Formula	Space group	Theory	Remark	ω_LO(Γ) [cm^-1]	experiment
1T-zirconium disulfide	-	PBE+D3	the highest of several in any direction	344	-
corundum-type Mg4Ta2O9	P-3c1	revPBE	the highest of several in any direction	766	-
monoclinic GaTe	C2/m	r2SCAN0	the highest of several in any direction	284	-
wurtzite zinc oxide	P63mc	r2SCAN+rVV10	the highest of several in any direction	573	zone-centre LO phonon 574 cm⁻¹ (wurtzite, A1 (E parallel to c))
spinel cobalt(II,III) oxide	-	revPBE	the highest of several	575	-
Nd2Zr2O7	Fd-3m	DFT-PBEsol	the highest of several	656	-
rock-salt indium monotelluride	-	RPBE	the same as its TO mode, since it is a metal in this method	68.1	-
hübnerite (manganese tungstate)	-	r2SCAN+D3	D3 may have made this false; the highest of several in any direction; with HSE06's ε∞	881	-
rock-salt europium telluride	-	vdW-DF2	the same as its TO mode, since it is a metal in this method	96.1	EuTe (phase not stated): zone-centre LO phonon 145 cm⁻¹ (1.8 K, resonant Raman scattering)
orthorhombic potassium sulfate	-	DFT (LDA)	the highest of several in any direction	1193	-
gadolinium orthoferrite perovskite	-	B3LYP	the highest of several in any direction	614	-